crystal & space group & case & functional & remark & result \\
\hline
boron monoselenide (BSe) & P6$_{3}$/mmc, hexagonal & - & HSE & - & near-Fermi-level density of states (DOS, window half-width ≈ 0.2 eV) 0.156 states/eV per atom; average electron speed at the Fermi level 12.77 10⁵ m/s \\
FePdPt2 & P4/mmm & -1.5% uniaxial strain along [110] & LDA+SOC & - & near-Fermi-level density of states (DOS, window half-width ≈ 0.2 eV) 1.210 states/eV per atom; maximum spin magnetic moment on a single atom 3.061 Bohr magnetons; maximum on-site orbital magnetic moment (absolute value) 0.089 Bohr magnetons \\
Hf$_{2}$TaC$_{3}$ & P-3m1, trigonal & - & PET-OMat-S (machine-learned potential) & - & polycrystalline shear modulus in the Voigt-Reuss-Hill approximation 185.4 GPa; E$_{Hill}$ 447.6 GPa; elastic constant C$_{11}$ 494.4 GPa; elastic constant C$_{12}$ 126.2 GPa; elastic constant C$_{13}$ 145.3 GPa; elastic constant C$_{33}$ 471.6 GPa \\
WSi$_{3}$O$_{8}$ & Immm, orthorhombic & - & PBEsol+SOC & doubtful: the gap is so narrow that the bands may be crossed or inverted & computed energy band gap 0.03 eV \\
TiW$_{4}$ & I4/m, tetragonal & - & SG4 & - & mean atomic volume 15.6 Å³/atom \\
barium hexafluorostannate (BaSnF6) & Fm-3m & +1.6% biaxial strain in the (001) plane, other dimensions held & GGA-PBEsol & without LO-TO splitting & top zone-centre optical mode 565 1/cm \\
KGaO2 & Pna21 & - & GGA-PBEsol & - & computed minimum direct band gap 3.174 eV \\
Ag4Si & Cmmm & - & DFT-LDA & - & near-Fermi-level density of states (DOS, window half-width ≈ 0.2 eV) 0.323 states/eV per atom \\